Task: estimate the HSE06 on r2SCAN geometries result for an O atom (neighbours Zn at 1.90 Å (which has 4 O), In at 2.04 Å (4 O), In at 2.15 Å (5 O); 2.36 Å from the defect) at an O vacancy holding one H (charge 0; as H on metal; the missing O was bonded to 2 In and 1 Zn; nearest metals In at 1.8 Å, In at 1.9 Å, Zn at 2.2 Å, Zn at 2.5 Å and In at 3.5 Å) in low-density a-InGaZnO4 model with ρ = 5.24 g·cm⁻³ (remark: a learned potential made the glass; this form is never the stable one in HSE06).
Answer: local s spin magnetization inside the PAW sphere 0.005 electrons and p spin population ρp inside the atom's PAW sphere 0.082 electrons